DFT results

RPBE predicts that a single Cu adatom at a B-type step on Cu(111) with Sn in every other edge site (remark: the same calculation in r2SCAN+rVV10 missed its lab check on barriers; the adatom is metastable, as it's lower once it enters or rearranges the surface; the added element's arrangement is assumed) has a terrace migration energy for hopping, upper terrace of 0.079 eV, an E_d for hopping along the lower side of the step edge of 0.299 eV, an E_hop for descent over the step (from the upper edge) of 0.506 eV, a saddle-point energy for hopping down the step relative to the terrace-diffusion saddle point of 0.486 eV, a step-descent barrier by exchange, from the upper step edge of 0.088 eV and an ES barrier for descent by exchange, E_saddle(step) − E_saddle(terrace) of 0.068 eV.